Calculated properties

Pb2GeSi (space group R3m), on the lattice of Sn2GeSi / DFT-PBEsol / mean distance to the nearest neighbour 2.608 Å / mean distance from the Pb site to its 4 nearest neighbours 2.620 Å
YSc6InN8 (space group C2/m), +3% equibiaxial strain in (001), other strain components zero / DFT-PBEsol / mean distance to the nearest neighbour 2.257 Å / shortest distance from Y to its first shell of neighbours 2.306 Å / longest distance from Y to its first shell of neighbours 2.404 Å
CuSe (space group P4/nmm), -2.25% axial strain along [100] at fixed cross-section / PBE+D3(BJ) / mean distance to the nearest neighbour 2.422 Å / shortest distance from Se to its first shell of neighbours 2.422 Å / longest distance from Se to its first shell of neighbours 2.423 Å
ordered In0.5Ga0.5P0.5Sb0.5 (space group P3m1), +2.4% equibiaxial strain in (0001), other strain components zero / DFT-PBE / mean distance to the nearest neighbour 2.551 Å / shortest distance from Sb to its first shell of neighbours 2.704 Å / longest distance from Sb to its first shell of neighbours 2.894 Å
TaCr5N6 (space group P-6m2), +3% biaxial strain in the (0001) plane, other dimensions held / DFT-PBE / mean distance to the nearest neighbour 2.089 Å / shortest distance from Ta to its first shell of neighbours 2.202 Å / longest distance from Ta to its first shell of neighbours 2.202 Å
ordered Ti0.375Hf0.25Zr0.375Si (space group Pmm2), at the lattice parameters of Ti3Hf2Nb3Si8 / DFT-PBE / mean distance to the nearest neighbour 2.613 Å / mean distance from the Zr site to its 12 nearest neighbours 2.902 Å
TiVSnS6, freestanding sheet, biaxial strain ε_∥ = -2% / DFT-PBEsol / mean distance to the nearest neighbour 2.374 Å / height between the outermost atoms 3.027 Å / shortest distance from Ti to its first shell of neighbours 2.385 Å / longest distance from Ti to its first shell of neighbours 2.417 Å
CrMoO6 (space group P21/m), -2.25% equibiaxial strain in (001), other strain components zero / rev-vdW-DF2 / mean distance to the nearest neighbour 1.704 Å / shortest distance from Mo to its first shell of neighbours 1.684 Å / longest distance from Mo to its first shell of neighbours 1.897 Å
MgCdTi4O8 (space group F-43m), on the lattice of MgNiTi4O8 / DFT-PBEsol / mean distance to the nearest neighbour 1.972 Å / mean distance from the Cd site to its 4 nearest neighbours 2.067 Å
RuIrSi4 (space group R-3m) / DFT-PBE (remark: doubtful) / mean distance to the nearest neighbour 2.459 Å / lattice constant a 4.019 Å / lattice constant c 19.87 Å
InVP2I2 (space group P-6m2), +1% equibiaxial strain in (0001), other strain components zero / PBE+D3(BJ) / mean distance to the nearest neighbour 2.676 Å / shortest distance from V to its first shell of neighbours 2.453 Å / longest distance from V to its first shell of neighbours 2.453 Å
MoSeTe (space group P-6m2), +2.25% equibiaxial strain in (0001), other strain components zero / rev-vdW-DF2 / mean distance to the nearest neighbour 2.644 Å / shortest distance from Te to its first shell of neighbours 2.732 Å / longest distance from Te to its first shell of neighbours 2.740 Å
ordered Mg0.75Cd0.25O (space group Pm-3m), at the lattice parameters of Mg3ZnO4 / DFT-PBE / mean distance to the nearest neighbour 2.136 Å / mean distance from the Cd site to its 6 nearest neighbours 2.136 Å
Pt3PdSi4 (space group Pm), at the lattice parameters of Pt3NiSi4 / DFT-PBE / mean distance to the nearest neighbour 2.421 Å / mean distance from the Pd site to its 10 nearest neighbours 2.644 Å
HfTiVN3 (space group P-3m1), on the lattice of HfTiNbN3 / DFT (r2SCAN) / mean distance to the nearest neighbour 2.182 Å / mean distance from the V site to its 6 nearest neighbours 2.154 Å
ZnReN2 (space group P63/mmc) / DFT (r2SCAN) / mean distance to the nearest neighbour 2.162 Å / lattice constant a 2.814 Å
Ta2GeSi3 (space group Amm2), on the lattice of W2GeSi3 / DFT-PBEsol / mean distance to the nearest neighbour 2.621 Å / mean distance from the Ta site to its 10 nearest neighbours 2.639 Å
TiO2 (space group P3221), at the lattice parameters of SnO2 / DFT-PBE / mean distance to the nearest neighbour 1.816 Å / mean distance from the Ti site to its 4 nearest neighbours 1.820 Å
BiFeTa2O8 (space group Cm), +2% axial strain along [010] at fixed cross-section / DFT-PBEsol / mean distance to the nearest neighbour 1.994 Å / shortest distance from O to its first shell of neighbours 1.909 Å / longest distance from O to its first shell of neighbours 2.447 Å
zinc blende CdTe, +3% equibiaxial strain in (111), other strain components zero / DFT-PBEsol / mean distance to the nearest neighbour 2.840 Å / shortest distance from Te to its first shell of neighbours 2.840 Å / longest distance from Te to its first shell of neighbours 2.864 Å
Ni2P (space group P-62m), -3.6% axial strain along [0001] at fixed cross-section / DFT-PBE / mean distance to the nearest neighbour 2.251 Å / shortest distance from Ni to its first shell of neighbours 2.200 Å / longest distance from Ni to its first shell of neighbours 2.622 Å
PbSiBi2 (space group R3m), on the lattice of PbSiSb2 / rev-vdW-DF2 / mean distance to the nearest neighbour 2.812 Å / mean distance from the Bi site to its first shell of neighbours 2.718 Å
ordered Sn0.25Si0.75C (space group P3m1), +3% equibiaxial strain in (0001), other strain components zero / DFT-PBEsol / mean distance to the nearest neighbour 1.927 Å / shortest distance from Sn to its first shell of neighbours 2.091 Å / longest distance from Sn to its first shell of neighbours 2.215 Å
CuGaSiO4 (space group Cc), +3% biaxial strain in the (001) plane, other dimensions held / DFT-PBE / mean distance to the nearest neighbour 1.715 Å / shortest distance from Ga to its first shell of neighbours 1.851 Å / longest distance from Ga to its first shell of neighbours 2.085 Å
MgO2 (space group R-3m), shear strain of +5.4% between the [1-100] and [0001] directions / DFT-PBE / mean distance to the nearest neighbour 1.688 Å / shortest distance from O to its first shell of neighbours 1.487 Å / longest distance from O to its first shell of neighbours 1.487 Å
BaMn2Bi2 (space group I4/mmm), at the lattice parameters of BaMn2Sb2 / DFT-PBEsol / mean distance to the nearest neighbour 2.866 Å / mean distance from the Bi site to its 4 nearest neighbours 2.701 Å
Nb8C5N (space group Cmmm), -1.5% equibiaxial strain in (010), other strain components zero / DFT (LDA) / mean distance to the nearest neighbour 2.124 Å / shortest distance from N to its first shell of neighbours 2.093 Å / longest distance from N to its first shell of neighbours 2.149 Å
Sr2In2O5 (space group Ima2), at the lattice parameters of Ba2In2O5 / DFT-PBEsol / mean distance to the nearest neighbour 2.202 Å / mean distance from the Sr site to its 7 nearest neighbours 2.715 Å
In5N2Sb3 (space group I-4m2), +1.6% equibiaxial strain in (001), other strain components zero / DFT-PBE / mean distance to the nearest neighbour 2.534 Å / shortest distance from N to its first shell of neighbours 2.336 Å / longest distance from N to its first shell of neighbours 2.353 Å
NbMo3S4Se4 (space group P3m1), +4.5% equibiaxial strain in (0001), other strain components zero / PBE+D3(BJ) / mean distance to the nearest neighbour 2.506 Å / shortest distance from Nb to its first shell of neighbours 2.588 Å / longest distance from Nb to its first shell of neighbours 2.590 Å
InFeO3 (space group R32), +3% axial strain along [0001] at fixed cross-section / DFT-PBE / mean distance to the nearest neighbour 2.064 Å / shortest distance from Fe to its first shell of neighbours 2.005 Å / longest distance from Fe to its first shell of neighbours 2.173 Å
rhombohedral BiAlO3, at the lattice parameters of BiFeO3 / DFT-PBEsol / mean distance to the nearest neighbour 1.985 Å / mean distance from the Al site to its 6 nearest neighbours 1.954 Å